{"compound": "triclinic Ta2NbO8", "space_group": "P-1", "method": "r²SCAN", "calculated E_gap [eV]": 2.8}
{"compound": "tetragonal V(AsO4)F", "space_group": "P4_1", "method": "r2SCAN+U+rVV10", "mass per unit volume [g/cm^3]": 3.97, "ΔE vs. competing phases [meV per atom]": 63}
{"compound": "orthorhombic TiMo2N4", "space_group": "Pnnm", "method": "r²SCAN", "mass per unit volume [g/cm^3]": 6.70, "ΔE vs. competing phases [meV per atom]": -92, "cohesive energy (E_coh) [eV/atom]": 6.04, "density of states at the Fermi level [per eV per atom]": 0.04}
{"compound": "cubic Rb2PaHfTe6", "space_group": "Fm-3m", "method": "r2SCAN+rVV10", "mass per unit volume [g/cm^3]": 5.87, "ΔE vs. competing phases [meV per atom]": 85, "cohesive energy (E_coh) [eV/atom]": 4.01, "density of states at the Fermi level [per eV per atom]": 0.33}